Calculated properties

At the DFT (PBEsol) level, SrCu2O3 (strontium copper oxide) [Pmmn] shows a first-shell O bond distance (max.) of 1.962 Å. At the hybrid DFT (HSE06) level, La4Mg4N4SO3 [Cm] (under biaxial strain of +4.5% in the (001) plane) shows a first-shell O bond distance (max.) of 2.387 Å and an out-of-plane strain normal to (001) of -6.344 %. At the DFT (r2SCAN) level, Ca2MnBiO6 (calcium manganese bismuth oxide) [C2/m] (uniaxially strained by -2.4% along [010]) shows a first-shell O bond distance (max.) of 1.953 Å and an average lateral strain of 0.625 %. At the DFT (r2SCAN) level, Bi2TeO6 [Aea2] (under biaxial strain of +0.75% in the (001) plane) shows a first-shell O bond distance (max.) of 2.418 Å and an out-of-plane strain normal to (001) of -0.381 %. According to hybrid DFT (HSE06), wolframite-type gallium tantalate (under biaxial strain of -2% in the (010) plane) has a first-shell O bond distance (max.) of 2.119 Å and an out-of-plane strain normal to (010) of 1.983 %. At the DFT (PBEsol) level, monoclinic TaBiBa2O6 (uniaxially strained by +1% along [100]) shows a first-shell O bond distance (max.) of 2.000 Å and an average lateral strain of -0.290 %. At the DFT (r2SCAN) level, LaY2O4 (lanthanum yttrium oxide) [Cmcm] (under biaxial strain of +1.5% in the (001) plane) shows a first-shell O bond distance (max.) of 2.602 Å and an out-of-plane strain normal to (001) of -1.251 %. At the DFT (r2SCAN) level, KAsHf2O6 [Amm2] (at 3 GPa) shows a first-shell O bond distance (max.) of 2.222 Å and a change in cell volume of -1.877 %. According to HSE06+D3, C6H12N2O8 [P-1] (P = 4 GPa) has a first-shell O bond distance (max.) of 1.260 Å and a change in cell volume of -14.90 %. According to DFT (r2SCAN), CaCdCu4O6 (calcium cadmium copper oxide) [Pmm2] has a first-shell O bond distance (max.) of 2.020 Å. According to DFT (r2SCAN), LiAs3O8 [C2/m] (under biaxial strain of +3% in the (001) plane) has a first-shell O bond distance (max.) of 1.870 Å and an out-of-plane strain normal to (001) of -1.321 %. According to DFT (r2SCAN), Ca2MnO3 (calcium manganese oxide) [Immm] (uniaxially strained by +3.6% along [010]) has a first-shell O bond distance (max.) of 2.446 Å and an average lateral strain of -0.748 %.